First-principles data

Compound & Space group & Functional & Atomic volume [Å³ per atom] \\
\hline
PtSr$_{3}$Ba$_{2}$ & No. 71 & DFT (r2SCAN) & 50.8 \\
Cr$_{4}$TaHf & No. 216 & MACE-MPA-0 (machine-learned potential) & 14.5 \\